DFT results

With MS2, we obtain for a sheet of PtSSe a density of states within about 0.2 eV of the Fermi energy of 0.750 states/eV per atom.

With r²SCAN+rVV10, we obtain for B2 RuTi (space group Pm-3m) a density of states within about 0.2 eV of the Fermi energy of 0.221 states/eV per atom and an average v_F of 7.532 10⁵ m/s.